Q: What does PET-MAD-S 1.6 (machine-learned potential) give for Sr₄Cu₄Si₃Ge₅ (space group Cm)?
A: The formation energy is -0.4 eV per atom.

Q: What does LDA give for Ca₂AgN (space group Cmcm) (remark: doubtful: it includes the strain energy of another functional's geometry)?
A: The formation energy is -0.8 eV per atom.